formula, space group, theory, Th-6d N(EF) per eV per Th atom, Th-5f N(EF) per eV per Th atom, Ni-3d N(EF) per eV per Ni atom, Si-3p N(EF) per eV per Si atom
Ni2ThSi2, "I4/mmm, no. 139", r2SCAN, 0.51, 0.21, 0.54, 0.24